First-principles data

crystal  space group  system  functional  remark  Sr 3d core-level shift with respect to Sr_Hf in the -2 charge state [eV]
ordered Hf$_{0.5}$Zr$_{0.5}$O$_2$  Pc, no. 7  Sr$_{Hf}$–W$_{Hf}$ complex, polar orthorhombic phase, Hf and Zr in alternate (001) planes, charge 0, atom: Sr with 8 O at 2.26 to 3.07 Å, part of the defect  PBEsol ΔSCF on r2SCAN geometries  such values missed their lab check, which had only other elements  0.40